Simulation summary

orthorhombic titanium vanadium molybdenum silicide (Ti$_2$VMoSi$_4$) [Pmm2, #25]
functional: PET-OMAD-S (machine-learned potential)
remark: doubtful: it relaxed to a cell whose proportions differ from the given one's by over 8%
lowest optical phonon at the zone centre (negative if imaginary): 140.3 cm⁻¹

rhombohedral HfMoCN [R3m, #160]
functional: PET-OMat-S (machine-learned potential)
lowest optical phonon at the zone centre (negative if imaginary): 125.6 cm⁻¹